Relaxed structures from a DFT study of interstitial Be at the perfect screw dislocation in Si (Fd-3m)

They can include metastable forms and reference structures, such as a clean host or a free molecule. Learned potentials proposed many of the starting structures, and made any amorphous part.

The defect in the dipole's cell (BeSi576, charge +1), relaxed in r2SCAN:
577
Lattice="20.3435 -18.8596 1.9249 19.8426 18.8596 -1.9245 0 0 15.3992" pbc="T T T"
Si 28.874 9.84 -0.927
Si 13.281 8.959 -0.704
Si 26.646 9.082 -0.705
Si 13.275 6.604 -0.632
Si 15.502 9.758 -0.564
Si 24.409 13.013 -0.57
Si 17.76 5.867 -0.464
Si 24.426 5.924 -0.504
Si 19.97 9.034 -0.496
Si 22.19 9.842 -0.527
Si 15.505 12.114 -0.545
Si 22.187 12.201 -0.489
Si 17.721 12.923 -0.464
Si 19.977 6.676 -0.444
Si 17.787 3.513 -0.318
Si 17.705 15.279 -0.347
Si 19.915 16.097 -0.314
Si 19.856 18.45 -0.074
Si 13.568 -0.456 0.048
Si 15.733 0.358 -0.028
Si 39.068 0.374 -0.025
Si 30.874 3.758 0.007
Si 5.596 0.445 0.071
Si 28.808 0.524 0.333
Si 5.487 2.788 0.347
Si 34.58 3.442 0.268
Si 24.648 -3.508 0.394
Si 13.501 -2.814 0.362
Si 26.87 -2.7 0.534
Si 11.315 -3.7 0.648
Si 7.718 3.51 0.6
Si 11.301 -6.018 0.73
Si 7.708 5.884 0.696
Si 29.144 -6.669 0.823
Si 32.584 2.282 0.916
Si 9.923 6.652 1.042
Si 29.946 6.848 0.994
Si 9.923 9.016 0.958
Si 29.973 9.164 1.001
Si 9.043 -6.666 1.055
Si 31.358 -5.895 1.154
Si 31.356 -3.515 1.231
Si 27.721 6.04 1.246
Si 12.158 9.761 1.174
Si 12.203 2.674 1.345
Si 14.407 5.837 1.338
Si 25.536 9.859 1.264
Si 25.539 12.223 1.311
Si 33.596 -2.802 1.433
Si 6.762 -2.658 1.376
Si 27.552 3.718 1.381
Si 16.63 6.632 1.436
Si 23.313 6.707 1.429
Si 16.626 8.988 1.375
Si 23.312 9.065 1.385
Si 18.844 9.797 1.426
Si 14.375 12.919 1.352
Si 4.545 -3.484 1.493
Si 14.422 3.48 1.491
Si 21.097 5.899 1.491
Si 18.84 12.154 1.456
Si 21.057 12.962 1.456
Si 10.285 -0.549 1.601
Si 18.911 2.728 1.641
Si 25.432 2.79 1.605
Si 21.119 3.541 1.628
Si 21.034 15.317 1.584
Si 33.463 -0.435 1.676
Si 35.701 0.363 1.839
Si 23.329 -0.393 1.927
Si 2.2 0.414 1.887
Si 12.404 0.351 1.883
Si 18.988 0.378 1.908
Si 25.491 0.426 1.86
Si 16.781 -0.435 1.955
Si 6.678 -0.334 2.018
Si 19.178 -16.133 2.151
Si 21.381 -15.31 2.182
Si 21.276 -3.549 2.209
Si 16.832 -2.788 2.188
Si 35.683 2.71 2.187
Si 21.347 -12.955 2.326
Si 19.083 -6.711 2.34
Si 21.302 -5.904 2.348
Si 14.619 -3.587 2.293
Si 23.485 -2.734 2.256
Si 4.364 3.575 2.273
Si 16.868 -12.246 2.378
Si 23.564 -12.149 2.401
Si 16.866 -9.88 2.431
Si 23.564 -9.791 2.436
Si 19.089 -9.07 2.382
Si 14.63 -5.941 2.427
Si 14.638 -13.054 2.481
Si 25.791 -6.628 2.507
Si 10.152 -2.77 2.516
Si 30.91 3.734 2.534
Si 12.399 -9.074 2.646
Si 25.784 -8.984 2.572
Si 12.414 -6.728 2.644
Si 28.041 -3.493 2.571
Si 8.816 2.869 2.646
Si 28.027 -5.862 2.69
Si 28.788 0.59 2.847
Si 31.079 6.042 2.843
Si 8.712 0.564 2.925
Si 11.057 5.847 3.034
Si 28.857 9.901 2.982
Si 32.504 -6.745 3.077
Si 7.927 -5.854 3.052
Si 13.275 8.992 3.147
Si 7.942 -3.488 3.157
Si 30.251 -2.758 3.181
Si 28.776 2.907 3.169
Si 11.062 3.481 3.179
Si 13.281 6.63 3.221
Si 26.628 6.751 3.22
Si 26.638 9.106 3.187
Si 15.503 9.771 3.276
Si 22.188 9.835 3.322
Si 15.498 12.128 3.284
Si 24.406 13.002 3.272
Si 34.705 -3.577 3.376
Si 17.755 5.858 3.384
Si 24.414 5.941 3.366
Si 19.972 6.669 3.405
Si 19.969 9.027 3.352
Si 22.187 12.193 3.359
Si 17.716 12.933 3.381
Si 36.923 -2.788 3.506
Si 3.398 -2.719 3.471
Si 15.562 2.693 3.473
Si 17.778 3.502 3.53
Si 24.384 3.587 3.528
Si 17.698 15.291 3.496
Si 19.91 16.101 3.535
Si 22.198 2.763 3.598
Si 36.87 -0.433 3.724
Si 26.76 -0.334 3.734
Si 32.47 0.407 3.7
Si 3.247 -0.379 3.802
Si 15.605 0.351 3.832
Si 22.285 0.41 3.842
Si 39.08 0.379 3.796
Si 19.84 18.452 3.79
Si 13.38 -0.46 3.932
Si 20.098 -0.41 3.863
Si 5.41 0.438 3.887
Si 22.5 -16.096 4.085
Si 18.055 -15.349 4.107
Si 17.95 -3.574 4.128
Si 20.161 -2.762 4.106
Si 30.387 -0.539 4.109
Si 24.638 -3.489 4.24
Si 13.49 -2.803 4.213
Si 32.222 2.743 4.224
Si 5.48 2.796 4.196
Si 34.485 3.495 4.15
Si 18.01 -12.994 4.276
Si 24.686 -12.931 4.328
Si 20.228 -12.183 4.261
Si 20.22 -9.825 4.308
Si 22.442 -9.02 4.348
Si 15.753 -6.726 4.338
Si 22.438 -6.661 4.297
Si 17.971 -5.929 4.26
Si 15.752 -9.083 4.37
Si 24.66 -5.852 4.39
Si 26.858 -2.666 4.355
Si 13.512 -12.227 4.461
Si 26.908 -12.149 4.499
Si 13.53 -9.876 4.516
Si 26.909 -9.795 4.511
Si 11.256 -3.518 4.465
Si 7.661 3.685 4.485
Si 11.26 -5.889 4.572
Si 7.668 6.003 4.561
Si 29.146 -6.685 4.677
Si 29.138 -9.044 4.755
Si 29.976 6.748 4.828
Si 9.927 9.022 4.808
Si 29.994 9.091 4.842
Si 9.031 -6.613 4.945
Si 9.92 6.665 4.887
Si 31.398 -6.017 4.988
Si 31.41 -3.694 5.046
Si 12.156 9.772 5.048
Si 27.774 5.919 5.096
Si 25.514 9.89 5.128
Si 6.773 -2.693 5.2
Si 12.214 2.645 5.224
Si 27.753 3.544 5.217
Si 14.406 5.826 5.185
Si 16.627 8.987 5.215
Si 23.301 9.073 5.245
Si 25.521 12.241 5.174
Si 14.383 12.902 5.198
Si 4.553 -3.501 5.332
Si 33.588 -2.783 5.298
Si 14.433 3.464 5.346
Si 21.087 5.904 5.347
Si 16.63 6.629 5.283
Si 23.3 6.715 5.292
Si 18.847 9.797 5.273
Si 18.844 12.156 5.298
Si 21.063 12.966 5.303
Si 8.693 0.532 5.445
Si 25.539 2.793 5.433
Si 21.045 15.323 5.426
Si 18.891 2.729 5.499
Si 21.093 3.548 5.498
Si 33.642 -0.406 5.558
Si 6.574 -0.369 5.722
Si 18.967 0.377 5.738
Si 25.678 0.445 5.68
Si 35.821 0.363 5.7
Si 16.778 -0.439 5.761
Si 23.458 -0.377 5.771
Si 2.202 0.412 5.781
Si 12.301 0.322 5.879
Si 19.172 -16.131 5.999
Si 21.381 -15.318 6.029
Si 16.824 -2.79 6.03
Si 35.642 2.704 6.022
Si 14.613 -3.595 6.139
Si 21.289 -3.534 6.063
Si 23.505 -2.72 6.114
Si 4.367 3.573 6.125
Si 21.352 -12.961 6.174
Si 16.876 -12.215 6.221
Si 19.095 -9.055 6.233
Si 19.091 -6.698 6.193
Si 21.311 -5.891 6.201
Si 14.651 -13.013 6.328
Si 23.571 -12.157 6.251
Si 16.872 -9.857 6.279
Si 23.564 -9.8 6.285
Si 14.63 -5.949 6.269
Si 25.79 -9.017 6.415
Si 12.404 -6.722 6.448
Si 25.786 -6.655 6.35
Si 28.01 -3.502 6.392
Si 8.823 2.754 6.352
Si 31.108 3.51 6.4
Si 12.399 -9.078 6.469
Si 28.01 -5.87 6.532
Si 10.162 -2.879 6.513
Si 30.366 -0.574 6.627
Si 31.126 5.869 6.633
Si 10.265 -0.574 6.784
Si 28.875 9.847 6.819
Si 7.905 -5.834 6.934
Si 30.26 -2.883 6.894
Si 11.038 5.841 6.877
Si 32.502 -6.734 6.971
Si 7.909 -3.476 7.05
Si 11.028 3.474 7
Si 26.639 6.741 7.021
Si 13.28 8.959 6.991
Si 26.644 9.09 7.007
Si 28.917 2.782 7.118
Si 13.275 6.604 7.065
Si 15.504 9.755 7.12
Si 15.509 12.108 7.126
Si 24.405 13.015 7.14
Si 34.717 -3.604 7.208
Si 17.76 5.869 7.239
Si 24.428 5.931 7.206
Si 19.968 9.035 7.207
Si 22.187 9.844 7.182
Si 22.184 12.203 7.216
Si 17.723 12.923 7.227
Si 3.418 -2.721 7.314
Si 15.576 2.7 7.338
Si 19.976 6.678 7.264
Si 17.71 15.279 7.338
Si 36.924 -2.792 7.36
Si 22.23 2.764 7.432
Si 17.785 3.515 7.395
Si 24.438 3.575 7.355
Si 19.919 16.097 7.377
Si 32.412 0.33 7.471
Si 36.885 -0.441 7.608
Si 22.287 0.409 7.65
Si 19.865 18.45 7.61
Si 3.379 -0.377 7.658
Si 20.082 -0.408 7.692
Si 26.672 -0.367 7.715
Si 15.734 0.358 7.676
Si 39.072 0.38 7.661
Si 13.569 -0.456 7.751
Si 5.601 0.44 7.769
Si 22.504 -16.094 7.937
Si 18.021 -15.342 7.939
Si 17.943 -3.569 7.975
Si 20.155 -2.759 7.953
Si 28.794 0.542 7.975
Si 5.492 2.784 8.044
Si 34.522 3.462 8.029
Si 18.008 -12.988 8.117
Si 20.227 -12.183 8.105
Si 22.438 -6.665 8.146
Si 17.964 -5.926 8.11
Si 24.648 -3.506 8.092
Si 13.502 -2.814 8.065
Si 24.688 -12.932 8.187
Si 20.22 -9.827 8.154
Si 15.748 -9.086 8.222
Si 22.441 -9.023 8.195
Si 15.744 -6.727 8.19
Si 24.66 -5.865 8.237
Si 26.869 -2.697 8.228
Si 32.3 2.645 8.175
Si 13.517 -12.229 8.303
Si 7.72 3.508 8.298
Si 26.902 -12.132 8.397
Si 13.519 -9.865 8.366
Si 26.905 -9.782 8.388
Si 11.302 -6.017 8.438
Si 11.316 -3.699 8.353
Si 7.707 5.881 8.395
Si 29.142 -6.678 8.521
Si 29.141 -9.041 8.606
Si 30.021 6.658 8.644
Si 9.921 6.647 8.742
Si 9.922 9.01 8.658
Si 30.021 9.022 8.678
Si 9.045 -6.66 8.785
Si 31.359 -5.916 8.852
Si 31.358 -3.544 8.93
Si 27.763 6.004 8.924
Si 12.157 9.751 8.874
Si 12.198 2.674 9.046
Si 27.773 3.686 9.014
Si 14.404 5.839 9.038
Si 25.54 9.855 8.977
Si 25.539 12.22 9.019
Si 14.393 12.864 9.04
Si 33.606 -2.86 9.138
Si 6.761 -2.659 9.088
Si 16.626 6.636 9.134
Si 23.321 6.705 9.141
Si 16.622 8.992 9.07
Si 23.314 9.064 9.093
Si 18.84 9.8 9.126
Si 4.542 -3.482 9.198
Si 14.416 3.481 9.192
Si 21.103 5.899 9.198
Si 18.835 12.156 9.154
Si 21.051 12.966 9.157
Si 10.283 -0.549 9.305
Si 25.583 2.794 9.272
Si 21.133 3.541 9.347
Si 21.029 15.32 9.283
Si 33.528 -0.531 9.357
Si 18.919 2.73 9.352
Si 35.731 0.338 9.535
Si 23.345 -0.384 9.628
Si 2.206 0.414 9.579
Si 12.403 0.351 9.584
Si 18.989 0.378 9.613
Si 25.512 0.432 9.558
Si 16.782 -0.436 9.659
Si 6.676 -0.335 9.723
Si 19.173 -16.126 9.822
Si 21.379 -15.308 9.866
Si 21.282 -3.543 9.909
Si 16.831 -2.791 9.89
Si 35.722 2.688 9.859
Si 21.345 -12.953 10.023
Si 19.088 -6.705 10.04
Si 21.306 -5.899 10.048
Si 14.618 -3.594 9.995
Si 23.493 -2.728 9.955
Si 4.364 3.575 9.966
Si 16.877 -12.228 10.071
Si 23.562 -12.15 10.1
Si 16.872 -9.868 10.128
Si 23.563 -9.792 10.135
Si 19.094 -9.063 10.082
Si 14.629 -5.95 10.129
Si 14.654 -13.035 10.168
Si 25.789 -6.633 10.205
Si 10.151 -2.771 10.22
Si 12.411 -9.096 10.345
Si 25.782 -8.987 10.27
Si 12.414 -6.747 10.345
Si 28.041 -3.505 10.264
Si 8.812 2.868 10.347
Si 31.203 3.43 10.31
Si 28.026 -5.872 10.387
Si 28.817 0.557 10.494
Si 31.169 5.801 10.489
Si 8.709 0.564 10.629
Si 11.055 5.845 10.735
Si 28.901 9.805 10.663
Si 32.507 -6.76 10.778
Si 7.93 -5.861 10.773
Si 28.951 2.852 10.847
Si 7.943 -3.491 10.87
Si 30.256 -2.792 10.876
Si 11.057 3.48 10.88
Si 13.278 6.628 10.923
Si 26.669 6.711 10.91
Si 13.273 8.99 10.85
Si 26.662 9.07 10.88
Si 15.503 9.762 10.981
Si 22.184 9.837 11.023
Si 15.502 12.114 10.994
Si 24.401 13.003 10.973
Si 34.744 -3.654 11.052
Si 17.751 5.862 11.084
Si 24.446 5.925 11.062
Si 19.969 6.672 11.105
Si 19.964 9.029 11.052
Si 22.182 12.195 11.06
Si 17.716 12.928 11.085
Si 36.939 -2.807 11.201
Si 3.393 -2.716 11.174
Si 15.557 2.692 11.172
Si 17.771 3.505 11.229
Si 24.491 3.569 11.209
Si 17.7 15.285 11.202
Si 19.909 16.101 11.239
Si 22.268 2.763 11.291
Si 36.91 -0.451 11.411
Si 26.788 -0.344 11.422
Si 32.584 0.222 11.375
Si 3.242 -0.376 11.503
Si 15.602 0.349 11.532
Si 22.301 0.41 11.545
Si 39.108 0.372 11.488
Si 19.84 18.451 11.498
Si 13.377 -0.465 11.632
Si 20.109 -0.407 11.564
Si 5.405 0.441 11.588
Si 22.501 -16.095 11.771
Si 18.075 -15.351 11.781
Si 17.953 -3.575 11.828
Si 20.165 -2.76 11.807
Si 30.421 -0.569 11.756
Si 34.616 3.446 11.829
Si 24.643 -3.49 11.938
Si 13.487 -2.81 11.913
Si 5.472 2.798 11.895
Si 18.004 -12.996 11.972
Si 24.684 -12.932 12.026
Si 20.223 -12.184 11.961
Si 20.219 -9.826 12.007
Si 22.441 -9.02 12.047
Si 15.753 -6.735 12.04
Si 22.439 -6.661 11.996
Si 17.971 -5.932 11.96
Si 26.865 -2.672 12.05
Si 32.49 2.481 11.989
Si 15.754 -9.094 12.073
Si 24.662 -5.853 12.089
Si 13.538 -12.257 12.153
Si 26.906 -12.153 12.199
Si 13.536 -9.902 12.22
Si 26.906 -9.799 12.211
Si 11.255 -3.531 12.165
Si 7.656 3.685 12.186
Si 11.263 -5.906 12.27
Si 7.666 6.003 12.261
Si 29.143 -6.695 12.376
Si 29.135 -9.051 12.455
Si 30.04 6.575 12.519
Si 9.925 9.02 12.511
Si 30.031 8.968 12.532
Si 9.052 -6.681 12.635
Si 9.918 6.663 12.588
Si 31.395 -6.038 12.691
Si 31.412 -3.721 12.747
Si 27.803 5.876 12.799
Si 12.154 9.768 12.753
Si 25.524 9.876 12.811
Si 6.767 -2.686 12.9
Si 12.21 2.645 12.923
Si 27.893 3.508 12.924
Si 14.404 5.826 12.886
Si 16.623 8.99 12.924
Si 23.307 9.065 12.935
Si 25.526 12.23 12.863
Si 14.389 12.876 12.918
Si 4.548 -3.499 13.033
Si 33.639 -2.935 12.981
Si 14.428 3.463 13.045
Si 21.092 5.901 13.039
Si 16.626 6.631 12.986
Si 23.309 6.707 12.978
Si 18.844 9.798 12.975
Si 18.841 12.156 13.003
Si 21.06 12.968 13.005
Si 8.689 0.533 13.147
Si 25.637 2.779 13.141
Si 21.041 15.325 13.131
Si 33.759 -0.616 13.186
Si 18.9 2.728 13.184
Si 21.108 3.545 13.171
Si 6.568 -0.364 13.425
Si 35.866 0.323 13.388
Si 18.967 0.376 13.433
Si 25.711 0.431 13.38
Si 16.777 -0.442 13.458
Si 23.477 -0.376 13.471
Si 2.2 0.413 13.486
Si 12.298 0.321 13.577
Si 19.192 -16.136 13.679
Si 21.393 -15.318 13.72
Si 16.822 -2.794 13.728
Si 35.735 2.675 13.705
Si 14.611 -3.603 13.838
Si 21.294 -3.535 13.763
Si 23.511 -2.721 13.813
Si 4.362 3.575 13.827
Si 21.351 -12.962 13.873
Si 16.868 -12.232 13.93
Si 19.093 -9.061 13.935
Si 19.091 -6.702 13.893
Si 21.312 -5.893 13.9
Si 14.647 -13.056 14.033
Si 23.57 -12.156 13.95
Si 16.871 -9.87 13.984
Si 23.564 -9.8 13.984
Si 14.627 -5.959 13.969
Si 25.791 -9.016 14.115
Si 12.402 -6.741 14.147
Si 25.787 -6.654 14.05
Si 28.013 -3.5 14.09
Si 8.82 2.755 14.054
Si 12.403 -9.102 14.166
Si 28.012 -5.868 14.231
Si 10.161 -2.882 14.208
Be 32.176 2.379 14.166
Si 30.349 -0.56 14.277
Si 10.264 -0.577 14.48
Si 31.112 5.939 14.513
Si 7.91 -5.849 14.605
Si 30.265 -2.872 14.583
Si 11.038 5.841 14.578
Si 32.5 -6.738 14.68
Si 7.911 -3.487 14.734
Si 11.027 3.475 14.701
Si 26.639 6.732 14.707
Si 34.727 -3.64 14.942
Si 3.413 -2.719 15.015
Si 32.492 0.2 14.972
Si 15.578 2.7 15.03
Si 28.774 2.79 15.025
Si 24.43 3.567 15.02
Si 36.926 -2.804 15.07
Si 22.222 2.759 15.108
Si 36.881 -0.453 15.328
Si 22.288 0.405 15.341
Si 3.374 -0.375 15.364
Si 20.081 -0.411 15.387
Si 26.683 -0.372 15.429
Si 22.497 -16.093 15.641
Si 18.083 -15.355 15.643
Si 17.942 -3.571 15.674
Si 20.154 -2.762 15.65
Si 18.009 -13.001 15.821
Si 20.226 -12.187 15.808
Si 22.437 -6.667 15.846
Si 17.962 -5.929 15.809
Si 24.688 -12.929 15.887
Si 20.22 -9.83 15.856
Si 15.746 -9.092 15.926
Si 22.441 -9.024 15.895
Si 15.743 -6.732 15.891
Si 24.66 -5.866 15.937
Si 13.513 -12.243 16.024
Si 26.903 -12.129 16.097
Si 13.515 -9.872 16.072
Si 26.907 -9.778 16.088
Si 29.142 -9.034 16.306
